First-principles data

We ran r2SCAN on an O atom (bonded to 1 In, 1 Ga and 1 Zn; to 1 In, 1 Ga and 2 Zn without the defect; 2.74 Å from the defect) at an O vacancy holding one H (charge +1; as H on metal; the missing O was bonded to 3 In and 1 Zn; nearest metals In at 1.8 Å, In at 2.5 Å, In at 2.8 Å, In at 2.9 Å and Zn at 3.0 Å) in amorphous InGaZnO4 of low density (5.53 g/cm³) (remark: such values missed their lab check; a learned potential made the glass; the sign means little, as η is near 1) and found that its electric quadrupole coupling constant C_Q of the O-17 nucleus is 4.33 MHz and its EFG asymmetry parameter η is 0.92.
We ran PBE0-D3(BJ)//ωB97X-D3(BJ) on the gas-phase dissociative electron attachment e⁻ + BCl3 → BCl2 + Cl⁻ (remark: not checked against measurements) and found that its thermochemical threshold E_th(0 K) is 1.49 eV.
When the Al-C pair (AlSi–CSi) in α-quartz SiO2 (P3221, trigonal) (charge -1, atom: Al with 4 O at 1.73 to 1.77 Å, part of the defect) is calculated with r2SCAN, the QTAIM atomic charge of Al in the ground state is 2.50 e.
When the N-N pair (NO–NO) in bixbyite In2O3 (charge +1, spin 1/2, about C2 symmetry, nucleus: O with 4 In at 2.12 to 2.27 Å, 3.28 Å from the atom with the most spin, mean of 2 alike) is calculated with DD-PBE0 on HSE06 geometries, the isotropic hyperfine interaction with the oxygen-17 nucleus is -9.86 MHz, the anisotropic part b of the ¹⁷O hyperfine interaction (A∥ = a_iso + 2b) is -2.73 MHz, the e²qQ/h for ¹⁷O is -1.59 MHz and the site spin magnetisation (Voronoi-cell integration) is 0.016 electrons.
When the etch step (*N)2(*NH)Si(NH2) + HF(g) + NH3(g) → (*N)2SiF(NH2)···*NH2 + NH3(g) (HF adding across the Si-N back bond (to *NH), with NH3 as the proton's relay) on β-Si3N4(0001) with 6.0 NH2 and 6.0 NH per nm² (1.50 nm² cell) is calculated with r²SCAN+rVV10, the zero-point energy correction to the activation barrier, relative to the adsorbed state is -0.04 eV, the zero-point vibrational energy correction to the TS energy, with separated reactants as the zero of energy is 0.13 eV, the zero-point correction to the co-adsorption energy of both molecules before reaction is 0.17 eV and the ΔZPE of reaction (separated reactants → separated products) is 0.15 eV.
When HCHO adsorbate on a bare m-HfO2(-111) slab (molecular adsorption, coverage 0.76 nm⁻²) is calculated with r²SCAN+rVV10 (remark: a bond of the surface opens), the adsorbate charge state from Bader charge analysis (net charge, electron gain negative) is -0.11 e and the VL shift upon adsorption is -0.06 eV.
We ran r²SCAN+rVV10 on CF2 on Si(100)-(2×1) where every dimer carries one OH on one atom and one H on the other, the OH always on the same side of the row (molecular adsorption, coverage 0.85 nm⁻²) (remark: not checked against measurements; at best metastable, as a reacted form is lower in r2SCAN+rVV10) and found that its adsorption energy, defined as E(adsorbate/surface) − E(surface) − E(free adsorbate) is -0.45 eV.
When the aqueous oxidation of the Si-As bond of SiH2(OH)-AsH2 (a cluster model of arsenic-doped silicon) by peracetic acid (microsolvated by 3 additional H2O, c(etchant) = 1 mol/L, oxidation in multiple steps) is calculated with ωB97M-V/C-PCM//B3LYP-D4 (remark: this method missed its lab check), the Gibbs energy change ΔG for forming the prereaction complex from the separated reactants at 25 °C is 22.8 kJ mol⁻¹, the Gibbs energy of the first transition state relative to the separated reactants (As-O forms and O-O breaks, 25 °C) is 98.3 kJ/mol, the Gibbs energy of the first intermediate relative to the separated reactants (with the bond whole after the oxidant has split, 25 °C) is -210.2 kJ/mol, the Gibbs energy of the Si–O bond-forming transition state (TS2) at 25 °C measured from the reactants at infinite separation is -190.4 kJ mol⁻¹, the Gibbs energy of the second intermediate relative to the separated reactants (adduct after the oxidant has split, 25 °C) is -229.9 kJ/mol and the free energy of the third transition state (Si-As bond breaking) with respect to the isolated reactants at 25 °C is -215.9 kJ mol⁻¹.
When MoO(acac)* → MoO* + acac* on Mo(321) (acac: acetylacetonate) is calculated with optB88-vdW//rev-vdW-DF2 (remark: this method puts whole depositions too far uphill), the reaction energy E_rxn, non-interacting separate adsorbates is 0.18 eV.
We ran BEEF-vdW on rev-vdW-DF2 geometries on an ordered monolayer of the carboxylic acid C19H38O2 (R-COOH → RCOO* + ½ H2, R = octadecyl) on bare Ir(111) (5.24 molecules per nm², 1 per cell) (remark: this kind of calculation missed its lab check; such changes were mostly too negative) and found that its work-function modification Δϕ due to the coating is -2.22 eV.
When scission of surface-bound RuCl(CO)2 into surface-bound RuCl(CO) and CO on Ru(0001) is calculated with optB88-vdW//rev-vdW-DF2 (remark: this method puts whole depositions too far uphill), the reaction energy E_rxn, non-interacting separate adsorbates is -0.47 eV.
When a N vacancy defect (VN) in titanium nitride (TiN) is calculated with PBEsol (remark: not checked against measurements), the ΔE^f (hydrostatic, ΔV/V_0 = -1.5%) is -14 meV, the ΔE^f (hydrostatic, ΔV/V_0 = +1.5%) is 5 meV, the strain-induced change in formation energy, (001) biaxial strain of -2% is -63 meV, the strain-induced change in formation energy, (001) biaxial strain of +2% is -16 meV, the ΔE_f at -1% strain under uniaxial stress along [100] is -8 meV and the ΔE_f at +1% strain under uniaxial stress along [100] is 1 meV.
We ran r²SCAN on HSE06 geometries on an Al vacancy defect (VAl) in θ-Al2O3 (C2/m, monoclinic) (charge -2, spin 1/2, on the Al site with 4 O at a mean 1.77 Å, about Cs symmetry, nucleus: Al with 6 O at 1.84 to 1.96 Å, part of the defect, 3.55 Å from the atom with the most spin) (remark: the isotropic part lacks core polarization) and found that its isotropic ²⁷Al HFCC is -0.79 MHz and its b(²⁷Al) = (A_∥ − A_iso)/2 is 0.42 MHz.
When a freestanding (110) thin film (t = 0.57 nm) of tetragonal CuAl2 intermetallic (I4/mcm, tetragonal) (5-layer slab, Al-terminated on both sides, outermost Al–Al interlayer spacing 1.35 Å before relaxation, ordered F adlayer on the top surface at 4.9 atoms/nm², transport along [1-1-1] at 300 K) is calculated with PBEsol on rescaled r²SCAN geometries (remark: not checked against measurements), the ballistic electrical conductance per unit width with a rigid -0.2 eV shift of the Fermi level is 4.33 G₀/nm, the ballistic electrical conductance per unit width with a rigid -0.1 eV shift of the Fermi level is 4.74 G₀/nm, the ballistic electrical conductance per unit width with a rigid +0.1 eV shift of the Fermi level is 5.32 G₀/nm and the ballistic electrical conductance per unit width with a rigid +0.2 eV shift of the Fermi level is 4.43 G₀/nm.
We ran HSE06-D3//r²SCAN+rVV10 on H2O on anatase TiO2(101) with a fluorinated surface of 5.2 terminal F and 5.2 bridging F per nm² (molecular adsorption, coverage 0.86 nm⁻²) (remark: not checked against measurements) and found that its adsorption energy, defined as E(adsorbate/surface) − E(surface) − E(free adsorbate) is -0.21 eV.
When rock salt BiSc (geometry optimized at the r²SCAN level) is calculated with r²SCAN + SOC + Boltzmann transport with a constant mean free path (remark: the same calculation in r2SCAN missed its lab check; without dispersion, so weakly bound layers or chains may lie too far apart; the mean Hall coefficient's sign depends on the scattering that is assumed), the low-field Hall coefficient R_0 at T = 295 K is -9.20 ×10⁻¹⁰ m³/C.
We ran ωB97M-V//ωB97X-D3(BJ) on gaseous RuOCl3⁻ (anion of: trichlorooxoruthenium) and found that its ground state multiplicity M is 1.
When a Ga atom (neighbours O at 1.88, 1.91 and 1.94 Å; nearest metal In at 2.99 Å; 1.81 Å from the defect) with the most spin in its sphere at an O vacancy holding one H (charge 0; as H on metal; the missing O was bonded to 3 In and 1 Ga; nearest metals Ga at 1.8 Å, In at 2.4 Å, In at 2.5 Å, In at 2.6 Å and Ga at 3.4 Å) in amorphous In-Ga-Zn oxide (In:Ga:Zn = 2:1:2) is calculated with LAK on r²SCAN geometries (remark: a learned potential made the glass; it may ionize in a larger cell; this form is never the stable one in HSE06), the s-like net spin within the atom's PAW radius is 0.193 electrons, the on-site p spin magnetisation within the PAW radius is 0.133 electrons and the d component of the site-projected spin magnetisation (PAW sphere) is -0.005 electrons.
When K on Mg's site in MgO (Fm-3m) (charge -1, no free-carrier scattering, 1e20 defects/cm³) is calculated with HSE06 (partly with r²SCAN force constants) + T-matrix and Boltzmann transport (remark: the same calculation in r2SCAN missed its lab check on dopants that give free carriers; the defect's scattering is probably a little low), the phonon thermal conductivity degradation (T = 300 K) is 21 % and the defect-induced thermal resistivity at 300 K is 4.7 m K/kW.
When an In atom (bonded to 5 O; 3.14 Å from the defect) at an O vacancy (charge +2; the missing O was bonded to 1 In and 2 Zn; nearest metals Zn at 2.2 Å, Zn at 2.3 Å, In at 2.4 Å, Zn at 3.1 Å and In at 3.1 Å) in amorphous In-Ga-Zn oxide (In:Ga:Zn = 2:1:3) is calculated with r2SCAN (remark: such values missed their lab check, which had only other elements; a learned potential made the glass), the C_Q (e²qQ/h) of ¹¹⁵In is -274 MHz and the EFG asymmetry parameter η is 0.89.
We ran r²SCAN+rVV10 on one He atom in OSG (SiCOH) with two methyl groups per three Si atoms (modeled as Si27C18O45H54) (at the top of the barrier in one periodic cell's bottleneck, closest contact 2.03 Å between He of the gas and H of the glass, opening centred 1.88 Å from the nearest atom of the undisturbed structure) (remark: the glass is a bond-switching model) and found that its highest harmonic frequency of the guest (host atoms fixed) is 370 cm⁻¹ and its 2nd highest harmonic normal-mode frequency of the gas species with the glass network fixed is 190 cm⁻¹.
We ran HSE06 on a Si dangling bond (backed by two N and one O) with added SH near the interface of Si4O5N2 on Si(001) (in the amorphous Si4O5N2, 1.9 Å away from interface 1) (remark: one site in one model; the site was built around H, so may be tight; a lower structure may be missing; not checked against measurements) and found that its passivation reaction energy (negative if exothermic) exchanging atoms with orthorhombic S8 and H2 molecules (Fermi level at mid-gap of Si) is -1.46 eV and its passivation energy with H2S, releasing 1/2 H2 (negative if exothermic, Fermi level at Si midgap) is -1.04 eV.
When perovskite (CaTiO3)_8 containing 5 substitutional Hf at Ti positions (one SQS supercell relaxed to zero stress, P1 symmetry) is calculated with r²SCAN+rVV10 (remark: not checked against measurements), the average length of the bonds to calcium is 2.448 Å, the minimum first-shell bond length R_min of Ca is 2.298 Å, the effective coordination number (ECN) of calcium is 6.8, the maximum Ca displacement from the ideal position is 0.35 Å, the average length of the bonds to titanium is 1.956 Å and the minimum first-shell bond length R_min of Ti is 1.864 Å.
We ran HSE06 (relaxed in HSE06) on hydrogen interstitial defect in a-In-Zn-O, In/Zn = 1/2 (mean across samples, E_F at CBM, reservoir ½H2) (remark: a learned potential made the glass; the activation energy is too high, to judge by measurements) and found that its formation energy of the most stable site plus percolation barrier for migration, charge +1 is 0.07 eV.
We ran optB88-vdW//rev-vdW-DF2 on the reaction CCCC* → 2 C2* on Si-terminated C54-TiSi2(111) (remark: the same calculation in rev-vdW-DF2 missed its lab check; the surface itself rearranges) and found that its energy barrier for the surface reaction from the adsorbed initial state is 1.15 eV.
When a Be atom occupying a C lattice site (BeC) in 4H-SiC (4H phase, carbon k position, q = -2, 1×10²⁶ defects/m³, no scattering by free electrons or holes) is calculated with r²SCAN + T-matrix and Boltzmann transport (remark: this method missed its lab check on dopants that give free carriers; the defect's scattering is probably a little low; the change in the bonds probably reaches beyond the atoms calculated), the 300 K lattice thermal conductivity k_⊥c is 289 W/(m·K) and the phonon thermal conductivity parallel to the c-axis at T = 300 K is 249 W/(m·K).
We ran r2SCAN on an extra O atom in amorphous Ru37Ta37N26 (mean over cells, without zero-point energy) (remark: not checked against measurements; an unconverged hop may be higher; for H in metallic glasses such barriers are mostly above the measured ones; a learned potential made the glass) and found that its per-atom permeation barrier with respect to gaseous triplet O2 is -0.97 eV and its diffusion energy barrier is 2.46 eV.
When an O atom (bonded to 1 In, 2 Ga and 1 Zn; 2.91 Å from the defect) at an O vacancy holding one H (charge +1; as H on metal; the missing O was bonded to 3 Ga; nearest metals Ga at 1.7 Å, Ga at 2.7 Å, Zn at 3.2 Å, Ga at 3.3 Å and Zn at 3.5 Å) in amorphous In-Ga-Zn oxide (In:Ga:Zn = 1:2:1) is calculated with LAK on r²SCAN geometries (remark: such values missed their lab check; a learned potential made the glass), the electric quadrupole coupling constant C_Q of the O-17 nucleus is -2.44 MHz.
When the third transition state of H3PO4-aided water attack on the silicon nitride model cluster Si(NH2)3-NHSiF3 in aqueous solution (Si–N cleavage pathway) (3 further explicit waters, etchant at 1 mol/L, associative path; at this point: 2 H transfers) is calculated with B3LYP-D4/C-PCM, the Si-N bond distance (bond to the leaving group) is 1.742 Å and the magnitude of the imaginary vibrational frequency is 673 cm⁻¹.
When the first-order saddle point along the gas-phase abstraction path from RhCl3 + SiCl3 to RhCl2 + SiCl4 (doublet reaction channel) is calculated with ωB97X-D3(BJ), the magnitude of the imaginary vibrational frequency is 176 cm⁻¹, the r(Rh–Si) for the extra bond linking the two reactants is 2.97 Å, the order of the additional rhodium-silicon bond between the two reacting species from Mayer analysis is 0.17, the r(Rh–Cl) for the extra bond linking the two reactants is 2.74 Å, the order of the additional rhodium-chlorine bond between the two reacting species from Mayer analysis is 0.27 and the Hirshfeld group charge Q of the atoms originating from the first reactant is -0.08 e.
When the reaction Al(CH3)2ClF* → Al(CH3)2Cl* + F* on Al-terminated RuAl(100) is calculated with r²SCAN+rVV10//rev-vdW-DF2 (remark: this method puts whole depositions too far uphill), the reaction energy E_rxn, non-interacting separate adsorbates is 0.26 eV.
We ran HISS on oxygen-vacancy–sulfur complex near the amorphous SiO2/amorphous InGaZnO4 interface (model no. 2) (in the amorphous SiO2, 1.7 Å away from interface 1) (remark: one site in one model; shallow levels aren't counted) and found that its lowest-formation-energy charge state with the Fermi level at the valence band edge of amorphous InGaZnO4 is 2 e and its defect charge state with the Fermi level at the conduction band edge of amorphous InGaZnO4 is 0.00 e.